First-principles data

Formula & Symmetry & Case & Method & Result \\
\hline
AgCuZnSiS4 & I-4 & - & DFT (PBEsol) & lowest ω_opt(Γ) (< 0 if imaginary) 61.34 cm-1 \\
MoRu2 & Cmcm & - & HSE06 hybrid DFT & ΔHf 0.02 eV per atom \\
Sn2LiI5 & C2 & ε_[100] = +2%, uniaxial & HSE12s+SOC & calculated Eg 1.57 eV \\
Ga2InAsSb2 & P3m1 & - & WC & density of electronic states g(E) within roughly 0.2 eV on either side of the Fermi level 0.084 states/eV per atom \\